Compound; Space group; Functional; Remark; me* [m0]
LaSc₂FeO₆; R3, #146; PBEsol; doubtful; 5.33